Formula, Space group, Method, K0 [GPa]
Cu6AgAu5, C2/m, r²SCAN, 152
sodalite-type Ca4Al6O13, -, GGA-PBEsol, 98
Ti2TaAu2B4, P-3m1, r²SCAN, 200
ScCu4Cd, F-43m, r²SCAN, 126
Ti26Ta3Nb3N32, R32, r²SCAN, 302
YTiSi, P4/nmm, GGA-PBEsol, 96
monoclinic MoO2, P21/c, r²SCAN, 240
MnNb17O18, Pmmm, r²SCAN, 248
NaW3C2N2, P63/mmc, r²SCAN, 249
Cu3AuH, Pm-3m, r²SCAN, 160
Sc3Zr3Ni2, Pmc21, r²SCAN, 87
MgAl3SnN5, C2221, r²SCAN, 179